When the reaction B(C2H5)2* → BC2H5* + H* + C2H4(g) (β-hydride elimination; the group's β H atom goes to a surface Si atom that is two bonds from its site) at the two atoms of one dimer (Si-B(C2H5)2 and Si-H) on otherwise unpassivated Si(001)-(2×1) (lateral cell area of 2.36 nm²) is calculated with r2SCAN+rVV10 (remark: the saddle covers only part of the step), the R(H-Si) in the transition-state geometry, new bond is 1.67 Å, the TS bond length of the C–H bond that is cleaved is 1.74 Å, the transition-state interatomic distance of the B–C bond broken in the reaction, smaller of two values is 1.57 Å, the TS bond length of the longer of the two B–C bonds that are cleaved is 1.76 Å and the lower bound on ν‡ (imaginary mode, absolute value) is 808 cm⁻¹.
We ran r2SCAN+rVV10 on the reaction O-H* + Si2Cl6 → O-SiCl3* + SiHCl3 on amorphous SiO2 with 4.1×10¹⁴ OH/cm² (slab cell with a surface area of 1.45 nm²) (remark: one patch of a glass that a learned potential made; the slab has a lower form) and found that its H–Si separation at the saddle point for the bond that forms is 2.08 Å, its Si–O separation at the saddle point for the bond that forms is 1.75 Å, its d_TS(O–H) of the bond cleaved in the reaction is 1.05 Å, its transition-state distance of the cleaved Si-Si bond is 2.88 Å and its lower limit on the imaginary-mode wavenumber at the TS is 458 cm⁻¹.